Simulation summary

BN (F-43m) | RS-DDH | calculated energy band gap 6.29 eV [expt.: band gap = 6.36 eV (zincblende, 298 K)]